## β-Si3N4(0001) with a mixed termination of 6.0 NH2 nm⁻² and 6.0 NH nm⁻², etch step (*N)2(*NH)SiCl + HCl(g) + H2O(g) → (*N)(*NH)SiCl2 + *NH + H2O(g) (HCl breaking the Si-N back bond (to *N), with H2O as the proton's relay), 1.50 nm² cell
HSE06-D3(BJ)//r2SCAN+rVV10 with a ωB97M-V cluster correction results
remark: not checked against measurements; a proton is already shared or passed in the adsorbed state
ΔE_ads of the co-adsorbed reactant pair (negative if favorable): -1.68 eV